Calculations on aluminum and tantalum co-doped tetragonal-phase Hf₀.₅Zr₀.₅O₂ (P42/nmc), at 6.25% and 6.25% of cation sites, respectively (stress-free, one quasi-random Hf14Zr14Al2Ta2O64 cell) with r²SCAN+rVV10 (remark: the tetragonal cell is distorted, and is tetragonal only on average) yield an effective CN of Al of 4.0, a mean bond length around Al of 1.805 Å, an effective CN of Hf of 6.4, a mean bond length around Hf of 2.125 Å, an effective CN of Zr of 6.1 and a mean bond length around Zr of 2.122 Å.